DFT results

According to r2SCAN, cleavage along the (211) plane of LiF [Fm-3m, No. 225] (remark: this method missed its lab check; the clean faces are a reconstruction, which may need heat to form; leaves out plastic flow and lattice trapping) has a Griffith mode-I fracture toughness (lowest over the crack front's directions) of 0.51 MPa m^0.5 and a Griffith mode-I fracture toughness (highest over the crack front's directions) of 0.52 MPa m^0.5.